DFT results

Crystal	Space group	System	Functional	Remark	Result
InEt3 adsorbed on bare amorphous InGaZnO4	-	adsorbed as the whole molecule, 0.86 per square nanometre	r2SCAN+rVV10	one small patch, and a learned potential made the glass; at best metastable, as a reacted form is lower in r2SCAN+rVV10	shortest C-Zn bond length between adsorbate and surface 2.29 angstrom; shortest In-O bond length between adsorbate and surface 2.25 angstrom; largest adsorption-induced change in In-C bond length 0.128 angstrom
adsorbed SiH3Br on Si-terminated Mo5Si3(110)	-	-	detailed balance with unit sticking on r2SCAN+rVV10//rev-vdW-DF2	the same calculation in rev-vdW-DF2 missed its lab check on binding energies	base-10 logarithm of the desorption rate constant in s⁻¹ at 200 °C 1.2; base-10 logarithm of the desorption rate constant in s⁻¹ at 300 °C 3.8; base-10 logarithm of the desorption rate constant in s⁻¹ at 400 °C 5.7
amorphous SiO2 surface at a coverage of 4.1 OH per nm²	-	Si atom (in Cl4Si2; bonded to 3 Cl and Si) of the adsorbed product of the step O-H* + O-Si(SiCl3)Cl2* → (O)2Si(SiCl3)Cl* + HCl (earlier: Si2Cl6 binds at O-H and loses Cl as HCl; SiCl3 = trichlorosilyl), adsorption density 0.69 nm⁻²	HSE06 ΔSCF on r2SCAN+rVV10 geometries	its lab check passed, but had no case like this; one small patch, and a learned potential made the glass; the surface is metastable, as it has a lower form; the product may have lower forms	silicon 2p3/2 ionisation energy referred to the adsorbate-free surface's vacuum level after calibration against a single measured line 108.55 eV; Si 2p3/2 CLS relative to the substrate component -0.36 eV
amorphous indium gallium zinc oxide with an atomic ratio of In:Ga:Zn = 1:1:4	-	Zn atom (neighbours O at 1.92, 1.94 and 2.03 Å; nearest metal Zn at 2.84 Å; 1.9 Å from the defect) at an O vacancy (charge +1; the missing O was bonded to 4 Zn; nearest metals Zn at 1.9 Å, Zn at 2.1 Å, Zn at 2.3 Å, Zn at 3.1 Å and In at 3.5 Å)	HSE06 on r2SCAN geometries	not checked against measurements; a learned potential made the glass; the isotropic part lacks core polarization; this form is never the stable one in HSE06	Fermi contact term a_iso for ⁶⁷Zn 175 MHz; principal ⁶⁷Zn hyperfine coupling constant of smallest magnitude 166 MHz; ⁶⁷Zn hyperfine coupling A_yy (intermediate-magnitude principal value) 170 MHz; largest-magnitude principal value of the ⁶⁷Zn hyperfine tensor 190 MHz
gas-phase reaction Ti(NMe2)3(hfac) → Ti(NMe2)3 + hfac	-	hfac: hexafluoroacetylacetonato	PBE0-D3(BJ)	not checked against measurements	BDE_298 452.2 kJ/mol; molar reaction entropy Δ_rS_m at 298 K and 1 bar 223 J/(mol K)
gas-phase reaction RuCl3 → RuCl2 + Cl	-	-	ωB97M(2)//PBE0-D3(BJ)	not checked against measurements; spin-orbit coupling is treated only roughly	ΔH_298K of reaction 240.1 kJ/mol
the gas-phase dissociation SnMe3(OiPr) → SnMe3 + OiPr	-	-	B2GP-PLYP-D3(BJ)//ωB97X-D3(BJ)	not checked against measurements	BDE(0 K) 3.64 eV
diamond cubic Si	Fd-3m	Sn on Si's site next to Zn on Si's site, charge -1, spin 1/2, about C3v symmetry, nucleus: Si with 3 Si at 2.34 to 2.35 Å and 1 Sn at 2.53 Å, 2.53 Å from the atom with the most spin, mean of 3 alike	PBEsol on HSE06 geometries	the isotropic part lacks core polarization	isotropic hyperfine constant a(²⁹Si) -4.22 MHz; b(²⁹Si) (A∥ = a + 2b) -3.61 MHz
3C-SiC	F-43m	Ni on C's site, neutral, 1e20 defects/cm³	r2SCAN + T-matrix and Boltzmann transport	this method missed its lab check; may not be converged in the phonon mesh	k_L (T = 200 K) 180 W/m·K; k_L (T = 400 K) 120 W/m·K; k_L (T = 600 K) 92.1 W/m·K
reaction Ru(C6H6)(chd)* → Ru(cyclo[CCHCHCHCHCH])(chd)* + H* on Ru(0001) precovered with 2.5 CN per nm²	-	1.59 nm² cell, chd: 1,3-cyclohexadiene	harmonic transition-state theory on optB88-vdW//rev-vdW-DF2	the same calculation in rev-vdW-DF2 missed its lab check on clean surfaces' barriers	log10 k_fwd (s⁻¹) at 200 °C 6.0; log10 k_fwd (s⁻¹) at 300 °C 7.2; log10 k_fwd (s⁻¹) at 400 °C 8.1; log10 k_b (s⁻¹ per site, unit coverages) at 300 °C -16.1
gas-phase dissociative electron attachment e⁻ + ZnMe(OMe) → ZnMe⁻ + OCH3	-	-	B2GP-PLYP-D3(BJ)//ωB97X-D3(BJ)	not checked against measurements	0 K thermochemical limit for the reaction 2.97 eV
nitrided SiO2 on the polar faces of 4H-SiC	-	C atom (bonded to 4 Si at 1.85 to 2.00 Å; 2.0 Å from the defect's centre; 1.3 Å into the 4H-SiC from the interface at the Si face (0001) of 4H-SiC) at a Si dangling bond (backed by three C) (charge -1; 0.5 Å into the 4H-SiC from the interface at the Si face (0001) of 4H-SiC) in a stack	r2SCAN ΔSCF on HSE06 geometries	atoms' shifts narrowly missed their lab check; one small model of the interface	ΔE_B(C 1s) relative to the same atom in the defect-free system -0.97 eV